{"compound": "R-Nb2O5", "space_group": "C2/m", "system": "holes", "method": "r2SCAN+SOC", "S (600 K, doping 1e+18 cm⁻³) [μV/K]": 776, "S (600 K, doping 1e+19 cm⁻³) [μV/K]": 578, "S (600 K, doping 1e+20 cm⁻³) [μV/K]": 381, "S (600 K, doping 1e+21 cm⁻³) [μV/K]": 197}